{"compound": "fluorite-type Al2Cu", "space_group": "Fm-3m", "system": "-2% biaxial strain in the (001) plane", "method": "DFT (r2SCAN)", "remark": "without LO-TO splitting", "top optical phonon [cm⁻¹]": 317}
{"compound": "thortveitite-type In2Ge2O7", "space_group": "C2/m", "system": "-1.2% uniaxial strain along [001]", "expt.": "unstrained In2Ge2O7 (C2/m): band gap 4.43 eV", "method": "DFT (PBEsol)", "calculated band gap [eV]": 2.0}
{"compound": "PdAuSn2", "space_group": "P-3m1, trigonal", "system": "+2% uniaxial strain along [0001]", "method": "DFT (PBE)", "volume [Å³ per atom]": 22}
{"compound": "Zn2SnSiO6", "space_group": "P21/c, monoclinic", "method": "rigid-ion Morse (force field)", "volume [Å³ per atom]": 10}
{"compound": "xifengite (Fe5Si3)", "system": "-3.6% biaxial strain in the (0001) plane", "expt.": "unstrained Fe5Si3 (D8_8 (Mn5Si3 type), P63/mcm): ordered moment 1.05 μB (for Fe, 0 K, 4d site)", "method": "DFT (PBE)", "density of states within about 0.4 eV of the Fermi level [states/eV per atom]": 0.857, "spin polarisation near the Fermi level [%]": -25.60, "largest spin moment on one atom [μB]": 1.558}
{"compound": "C2Si3", "space_group": "Cm, monoclinic", "system": "-2.4% uniaxial strain along [100]", "method": "non-SCC DFTB (tight binding)", "energy relative to the unstrained cell [meV/atom]": 4.039, "uniaxial stress, positive in tension [GPa]": -1.858}
{"compound": "HfVSi", "space_group": "F-43m", "method": "DFT (PBE)", "energy of formation [eV per atom]": 0.4}
{"compound": "Al7As6Sb", "space_group": "I-4m2", "system": "on the lattice of Ga7As6Sb", "method": "DFT (PBEsol)", "mean distance to the nearest neighbour [Å]": 2.471, "mean distance from the Al site to its 4 nearest neighbours [Å]": 2.481}